DFT results

| Crystal | Symmetry | Case | Method | Remark | Calculated band gap E_g [eV] |
|---|---|---|---|---|---|
| CsRbKCdF5 | Imm2, orthorhombic | - | SOGGA | - | 4.28 |
| Be2SnSiP4 | I-4 | (100) surface, 10.5 Å film | HISS | - | 0.25 |
| CaYPt4In2 (11-20) | P-6m2, hexagonal | 4.5 Å thick | DFT-r2SCAN | - | 0.00 |
| TiNiCuAl | - | slab cut parallel to the (110) plane, about 8 Å thick, with platinum in place of the outermost aluminum | HSEsol | - | 0.00 |
| SrCrNiP2 (100) | I-4m2, tetragonal | 3.8 Å thick | DFT-PBEsol | - | 0.00 |
| Ta2VO6 | P-31m | (11-20) surface, 7.7 Å film | DFT-PBEsol | - | 0.00 |
| Ca2Pd (10-10) | P-62m, hexagonal | 6.8 Å thick | HSE03+SOC | doubtful: the gap is so narrow that the bands may be crossed or inverted | 0.03 |
| Pd6Sb2P (10-10) | P-62m, hexagonal | 18.0 Å thick | HSEsol | - | 0.00 |
| TaW | Fd-3m | (110) surface, 4.5 Å film | DFT-r2SCAN | - | 0.00 |
| CuNb2Se6 | C2/m, monoclinic | atomically thin sheet, number of layers: 1 | HSE06+D3(BJ) | - | 0.00 |
| BaAu2SnSeS3 | P1 | - | DD-RSH-CAM | - | 2.28 |
| Ga2AlP2As | Fmmm, orthorhombic | - | TPSS | - | 0.00 |